Calculated properties

1. a-Al2SiO5, one H2O molecule: transition-state theory on rev-vdW-DF2 on r2SCAN+rVV10 geometries (remark: not checked against measurements; a learned potential made the glass; may hold only below about 10^-7 Pa; for the intact gas, which may also react with the glass; uncertain by an order of magnitude or more; a real film may be far more permeable; in some cells a lower path may be missing, or one of the path's saddles is unconfirmed, so the barrier may be too low) log10 P (P in mol m⁻¹ s⁻¹ Pa⁻¹, dilute gas, 25 °C, median of 5 cells) -33.9
2. alumina, Al PKA, corundum phase, site bonded to 6 oxygen atoms, 190-atom box at 0 K, knock-on in the [1 -0.81 -0.19 -0.49] direction, 39° from head-on with a bonded neighbor, initial line of flight missing the aluminum atom 3.1 Å ahead by 0.7 Å: r2SCAN molecular dynamics (remark: this method missed its lab check in oxides) Ed (any lasting lattice damage) 53.8 eV, Ed (Frenkel defect, not necessarily of the primary knock-on atom) 53.8 eV